Computed values

Compound	Space group	System	Functional	Remark	Result
orthorhombic NbAu5 intermetallic	Cmmm, No. 65	-	r²SCAN	-	lowest optical-branch frequency at the BZ center (negative for an imaginary mode) 52.71 cm-1
trigonal AlSCl	P3m1, No. 156	uniaxially strained by +1% along [1-100]	HSE06+D3	-	computed lowest direct bandgap 5.110 eV; energy difference ΔE with respect to the unstrained lattice 0.576 meV per atom; σ (uniaxial, tension positive) 0.812 GPa
hexagonal LaAg3Zn2 intermetallic	P6/mmm, No. 191	-	HSE06	-	ΔE_f -0.2 eV atom⁻¹
trigonal Sn3S2Se4	P-3m1, No. 164	keeping the Zr3S2Se4 lattice	r2SCAN+rVV10	-	average nearest-neighbor distance 2.658 Å; average distance from the Sn site to its 6 nearest neighbors 2.659 Å
Cd5STe4	I-4	+1.12% shear strain between [001] and [110]	HSE06	without LO-TO splitting	highest-frequency Γ mode without LO–TO splitting 250 cm-1
Si2SeS3	C2	-	r²SCAN	-	atomic volume 23 Å3/atom
orthorhombic Ba2ZnSi (barium zinc silicide)	Amm2, No. 38	-	vdW-DF2	-	atomic volume 36 Å3/atom
BiSbGeO5	Cm	-	MACE-MPA-0 (machine-learned potential)	-	polycrystalline transverse sound velocity 2.233 km/s; θ_D from the mean sound velocity 296.1 K